DFT results

Within PET-OMat-S (machine-learned potential), ScAl2N3 in I-4m2 is found to have a polycrystalline shear modulus in the Voigt-Reuss-Hill approximation of 77.60 GPa, a VRH Young's modulus of 201.7 GPa, a C11 of 315.4 GPa, a C12 of 54.83 GPa, a C13 of 134.0 GPa and a C33 of 235.2 GPa.

Within PET-OMat-S (machine-learned potential), BaCo2C2 in I4/mmm is found to have a polycrystalline shear modulus in the Voigt-Reuss-Hill approximation of 80.67 GPa, a VRH Young's modulus of 196.7 GPa, a C11 of 279.1 GPa, a C12 of 85.25 GPa, a C13 of 40.46 GPa and a C33 of 190.6 GPa.

Within PET-OMAD-S (machine-learned potential), InAlSe2 in C2/c is found to have a polycrystalline shear modulus in the Voigt-Reuss-Hill approximation of 11.56 GPa, a VRH Young's modulus of 29.67 GPa, a Hill-averaged Poisson ratio of 0.284, a speed of sound (longitudinal, polycrystalline) of 2.776 km/s, an aggregate shear-wave velocity VS of 1.526 km/s and a θD from elastic constants of 173.0 K.

Rh5PtAu2Zn4 in I4/mmm was studied in PET-OMAD-S (machine-learned potential), where its polycrystalline shear modulus in the Voigt-Reuss-Hill approximation equals 61.01 GPa, its VRH Young's modulus equals 165.9 GPa, its highest phonon frequency at q = 0 for the cell used in the calculation equals 245.1 cm⁻¹, its energy relative to the composition-weighted average of Pt3AuZn2 and Rh3AuZn2 in their P4/mmm forms equals -4.796 meV/atom, its Hill-averaged Poisson ratio equals 0.359 and its speed of sound (longitudinal, polycrystalline) equals 4.529 km/s.

ordered Sc2S0.5Se2.5 in C2/m was studied in PET-MAD-S 1.6 (machine-learned potential), where its polycrystalline shear modulus in the Voigt-Reuss-Hill approximation equals 32.73 GPa, its VRH Young's modulus equals 80.29 GPa, its Hill-averaged Poisson ratio equals 0.227, its speed of sound (longitudinal, polycrystalline) equals 4.669 km/s, its aggregate shear-wave velocity VS equals 2.776 km/s and its θD from elastic constants equals 318.5 K.

Within MACE-MPA-0+D3(BJ) (machine-learned potential), BeCuP in F-43m is found to have a polycrystalline shear modulus in the Voigt-Reuss-Hill approximation of 24.25 GPa, a VRH Young's modulus of 68.60 GPa, a C11 of 171.0 GPa, a C12 of 115.0 GPa, a C44 of 22.04 GPa and a Hill-averaged Poisson ratio of 0.414.

CsRb2InBr2Cl2 in P2/m was studied in PET-OMat-S (machine-learned potential), where its polycrystalline shear modulus in the Voigt-Reuss-Hill approximation equals 6.00 GPa, its VRH Young's modulus equals 15.60 GPa, its highest phonon frequency at q = 0 for the cell used in the calculation equals 116.5 cm⁻¹, its Hill-averaged Poisson ratio equals 0.299, its speed of sound (longitudinal, polycrystalline) equals 2.534 km/s and its aggregate shear-wave velocity VS equals 1.356 km/s.

Within PET-OMat-S (machine-learned potential), BaNi2Si in Pmmn is found to have a polycrystalline shear modulus in the Voigt-Reuss-Hill approximation of 27.11 GPa, a VRH Young's modulus of 70.89 GPa, a Hill-averaged Poisson ratio of 0.307, a speed of sound (longitudinal, polycrystalline) of 4.090 km/s, an aggregate shear-wave velocity VS of 2.157 km/s and a θD from elastic constants of 263.9 K.

Within MACE-MPA-0 (machine-learned potential), CsRbThGeS4 in P2/m is found to have a polycrystalline shear modulus in the Voigt-Reuss-Hill approximation of 19.35 GPa, a VRH Young's modulus of 49.38 GPa, a Hill-averaged Poisson ratio of 0.276, a speed of sound (longitudinal, polycrystalline) of 3.726 km/s, an aggregate shear-wave velocity VS of 2.072 km/s and a θD from elastic constants of 221.1 K.

TaAlRu3 in Cmcm was studied in PET-MAD-S 1.6 (machine-learned potential), where its polycrystalline shear modulus in the Voigt-Reuss-Hill approximation equals 123.8 GPa, its VRH Young's modulus equals 316.5 GPa, its Hill-averaged Poisson ratio equals 0.278, its speed of sound (longitudinal, polycrystalline) equals 5.848 km/s, its aggregate shear-wave velocity VS equals 3.242 km/s and its θD from elastic constants equals 441.8 K.

BeAu2SiTe4 in I-4 was studied in PET-OMat-S (machine-learned potential), where its polycrystalline shear modulus in the Voigt-Reuss-Hill approximation equals 20.49 GPa, its VRH Young's modulus equals 54.29 GPa, its C11 equals 72.41 GPa, its C12 equals 42.42 GPa, its C13 equals 43.64 GPa and its C33 equals 61.76 GPa.

Within PET-MAD-S 1.6+D3(BJ) (machine-learned potential), K6Au2IBr3 in C2 is found to have a polycrystalline shear modulus in the Voigt-Reuss-Hill approximation of 8.04 GPa, a VRH Young's modulus of 20.39 GPa, a Hill-averaged Poisson ratio of 0.268, a speed of sound (longitudinal, polycrystalline) of 2.590 km/s, an aggregate shear-wave velocity VS of 1.459 km/s and a θD from elastic constants of 145.7 K.

Within MACE-MPA-0 (machine-learned potential), Bi5SbWO12 in P1 is found to have a polycrystalline shear modulus in the Voigt-Reuss-Hill approximation of 26.85 GPa, a VRH Young's modulus of 71.10 GPa, a highest phonon frequency at q = 0 for the cell used in the calculation of 763.2 cm⁻¹, an energy relative to the composition-weighted average of Bi6WO12 and Sb6WO12 in their R-3 forms of -0.576 meV/atom, a Hill-averaged Poisson ratio of 0.324 and a speed of sound (longitudinal, polycrystalline) of 3.478 km/s.

Within DFT-PBEsol, NaLuRuH6 in F-43m is found to have a polycrystalline shear modulus in the Voigt-Reuss-Hill approximation of 52.42 GPa, a VRH Young's modulus of 127.7 GPa, a C11 of 146.3 GPa, a C12 of 40.10 GPa and a C44 of 51.97 GPa.

TiIn3N4 in Pm was studied in GFN1-xTB (tight binding), where its polycrystalline shear modulus in the Voigt-Reuss-Hill approximation equals 29.66 GPa, its VRH Young's modulus equals 80.00 GPa, its Hill-averaged Poisson ratio equals 0.348, its speed of sound (longitudinal, polycrystalline) equals 4.503 km/s, its aggregate shear-wave velocity VS equals 2.172 km/s and its θD from elastic constants equals 296.0 K.

Within DFT-PBEsol, MgAlNS in P4/mmm is found to have a polycrystalline shear modulus in the Voigt-Reuss-Hill approximation of 103.7 GPa, a VRH Young's modulus of 244.8 GPa, a C11 of 290.2 GPa, a C12 of 45.59 GPa and a C13 of 60.20 GPa.